Computed values

r²SCAN with HSE06 band edges run on dreyerite (BVO), vanadium-on-bismuth antisite finished: ZPL (h⁺ capture at q = 0) = 1.95 eV